We ran RPBE on Ni$_2$Si in Pnma, #62 (Co2Si-type structure, axes b < a < c, in tension along [100], other stresses relaxed) and found that its true stress in tension at 1% strain is 0.98 GPa, its true stress in tension at 2.5% strain is 2.07 GPa, its true stress in tension at 3.8% strain is 2.71 GPa, its true stress in tension at 4.4% strain is 2.90 GPa, its true stress in tension at 5% strain is 3.07 GPa and its true stress in tension at 6.2% strain is 3.15 GPa.
We ran DFT-PBEsol on NiGe in Pnma, #62 (MnP-type structure, axes b < a < c, in tension along [001], other stresses relaxed) and found that its true stress in tension at 1% strain is 1.30 GPa, its true stress in tension at 2.5% strain is 2.97 GPa, its true stress in tension at 5% strain is 5.15 GPa, its true stress in tension at 7.5% strain is 7.21 GPa, its true stress in tension at 8.8% strain is 7.80 GPa and its true stress in tension at 9.4% strain is 7.95 GPa.
When PtAl$_2$ in Fm$\bar{3}$m, #225 (fluorite-type structure, under a constant hydrostatic pressure of 4 GPa, in tension along [100], other stresses relaxed, stress and strain counted from the hydrostatic state) is calculated with RPBE (remark: past the first instability in r2SCAN), the true stress in tension at 40% strain is 32.0 GPa, the true stress in tension at 42.5% strain is 33.4 GPa, the true stress in tension at 45% strain is 34.6 GPa, the true stress in tension at 47.5% strain is 35.5 GPa, the true stress in tension at 50% strain is 36.2 GPa and the true stress in tension at 52.5% strain is 36.6 GPa.
When ordered Pb-for-W substitution (1 per 16 W sites) in W in Im$\bar{3}$m, #229 (neutral W15Pb cell of symmetry Pm-3m, in tension along [100], other stresses relaxed) is calculated with DFT-PBEsol, the true stress in tension at 15% strain is 20.7 GPa, the true stress in tension at 17.5% strain is 20.5 GPa and the true stress in tension at 20% strain is 16.8 GPa.
When Ru$_2$Al$_3$ in I4/mmm, #139 (Os2Al3-type structure, in tension along [110], other stresses relaxed) is calculated with DFT (r2SCAN) (remark: past the first instability in r2SCAN), the true stress in tension at 25% strain is 34.4 GPa, the true stress in tension at 27.5% strain is 34.2 GPa and the true stress in tension at 30% strain is 33.6 GPa.
We ran RPBE on BP in F-43m (in tension along [111], other stresses relaxed) and found that its true stress in tension at 15% strain is 33.2 GPa and its true stress in tension at 17.5% strain is 32.2 GPa.
We ran DFT (r2SCAN) on MoP in P$\bar{6}$m2, #187 (WC-type structure, in tension along [0001], other stresses relaxed) and found that its true stress in tension at 1% strain is 4.10 GPa, its true stress in tension at 2.5% strain is 10.1 GPa, its true stress in tension at 5% strain is 19.3 GPa, its true stress in tension at 7.5% strain is 27.0 GPa, its true stress in tension at 10% strain is 31.8 GPa and its true stress in tension at 12.5% strain is 34.4 GPa.
When TiAl in P4/mmm, #123 (L10 structure, in tension along [100], other stresses relaxed) is calculated with DFT (r2SCAN) (remark: run without spin, though a magnetic state lies lower at the highest stress; past the first instability in r2SCAN), the true stress in tension at 15% strain is 17.0 GPa and the true stress in tension at 17.5% strain is 17.6 GPa.